DFT results

Formula, Symmetry, System, Functional, Remark, Result
MgCs2Cl4, Pnma, -, r2SCAN+rVV10, -, "rms displacement at 298 K (Cs, a) 0.164 Å; rms displacement at 298 K (Cs, b) 0.192 Å; rms displacement at 298 K (Cs, c) 0.224 Å; rms displacement at 298 K (Mg, a) 0.148 Å; rms displacement at 298 K (Mg, b) 0.157 Å; rms displacement at 298 K (Mg, c) 0.153 Å"
HgAg2SiTe3Se, Cm, holes, r2SCAN + spin-orbit coupling, "The undoped crystal's own electrons and holes change the coefficient by 10 μV/K or more up to 10¹⁸ per cm³ at 600 K and up to 10¹⁹ at 900 K, and the second set's often at heavier doping and lower temperature too. Those values, of which some even have their sign reversed, hang on the gap, and on giving electrons and holes the same relaxation time. r2SCAN usually makes a gap too narrow. HSE06 gives these bands a gap of 0.83 eV", Seebeck coefficient at 300 K (doping 1e+18 per cm³) 364 μV/K; Seebeck coefficient at 300 K (doping 1e+19 per cm³) 187 μV/K; Seebeck coefficient at 300 K (doping 1e+20 per cm³) 86 μV/K; Seebeck coefficient at 300 K (doping 1e+21 per cm³) 44 μV/K